Calculated properties

r²SCAN+rVV10 run on CsEuBi (P4/nmm, #129) finished: hole effective mass in the ab plane = 31 m0
DFT-r2SCAN run on Ba3CdTa2O9 (P-3m1, #164) finished: hole effective mass in the ab plane = 1.4 m0, m_h* along c = 1.4 m0
DFT-r2SCAN run on KSrOsO4 (I4mm, #107) finished: hole effective mass in the ab plane = 2.0 m0, m_h* along c = 4.2 m0
r²SCAN+rVV10 run on SrTeS3 (Pnma, #62) finished: m_h* along c = 0.56 m0, hole effective mass along the b axis = 0.65 m0, m_h* along a = 3.4 m0
DFT-r2SCAN run on K2EuF6 (Immm) finished: m_h* along a = 3.5 m0
r²SCAN+U run on TiV3O8 (P1, #1) finished: hole mass 23° off [1−10] = 1.9 m0, hole mass 8° off [110] = 3.3 m0
DFT-r2SCAN run on BaZrO3 (Imma, #74) finished: m_h* along c = 2.0 m0, m_h* along a = 2.0 m0, hole effective mass along the b axis = 2.1 m0
DFT-r2SCAN run on Rb3LiZn2F8 (P-3m1) finished: hole effective mass in the ab plane = 6.1 m0
r²SCAN+U run on Sr4Ti3VO12 (I4/mmm, #139) finished: m_h* along c = 2.2 m0
DFT-r2SCAN run on RbBC4N4 (I41/a, #88) finished: hole effective mass in the ab plane = 11 m0, m_h* along c = 24 m0
r²SCAN+U run on Ce3O4Br (Cmcm, #63) finished: m_h* along c = 13 m0, m_h* along a = 15 m0
DFT-r2SCAN run on Ca2GaRuO6 (P21/c, #14) finished: hole effective mass at 7° from the c* axis = 1.9 m0, hole effective mass along the b axis = 2.4 m0, effective mass of holes at 7° to the a-axis = 2.9 m0
r²SCAN+rVV10 run on K2PmErTe4 (P2/m, #10) finished: m_h* along a = 0.37 m0, hole effective mass along the b axis = 0.37 m0, effective mass of holes along c* = 2.1 m0
r²SCAN+U run on Na3LiNiRuO6 (C2, #5) finished: hole effective mass along the b axis = 6.3 m0, effective mass of holes at 3° to the a-axis = 7.1 m0, hole effective mass at 3° from the c* axis = 21 m0
r²SCAN+rVV10 run on Rb2KGdI6 (C2) finished: hole effective mass at 8° from the c* axis = 0.88 m0, effective mass of holes at 8° to the a-axis = 4.2 m0, hole effective mass along the b axis = 4.9 m0
r²SCAN+rVV10 run on C5H12ClGaO (P21/c, #14) finished: effective hole mass along a direction tilted 14° from the c axis = 0.81 m0, hole mass 14° off the bc-plane normal = 4.2 m0
r²SCAN+U+rVV10 run on CrOF (Cmcm) finished: m_h* along a = 0.65 m0, m_h* along c = 2.8 m0
DFT-r2SCAN run on LiZrSbS4 (Imma, #74) finished: m_h* along c = 0.24 m0, m_h* along a = 0.41 m0, hole effective mass along the b axis = 0.60 m0
r²SCAN+U run on CaLa2CoO6 (P21/c, #14) finished: effective hole mass along a direction tilted 7° from the c axis = 2.9 m0, hole mass 7° off the bc-plane normal = 7.2 m0, hole effective mass along the b axis = 8.1 m0
DFT-r2SCAN run on RbPbIF2 (Cmcm, #63) finished: m_h* along a = 0.84 m0, m_h* along c = 1.0 m0
r²SCAN+U run on Ba3BiFe2O8 (P-3m1, #164) finished: hole effective mass in the ab plane = 22 m0, m_h* along c = 46 m0
DFT-r2SCAN run on Y2ZrSe5 (Pnma) finished: m_h* along c = 0.44 m0, hole effective mass along the b axis = 0.74 m0, m_h* along a = 0.83 m0
DFT-r2SCAN run on K2C3O5N4 (P21/c, #14) finished: effective mass of holes at 3° to the a-axis = 1.6 m0, hole effective mass along the b axis = 23 m0, hole effective mass at 3° from the c* axis = 34 m0
r²SCAN+rVV10 run on C10H14O5 (P-1, #2) finished: effective mass of holes at 8° to the b-axis = 1.5 m0, hole mass 11° off the bc-plane normal = 6.0 m0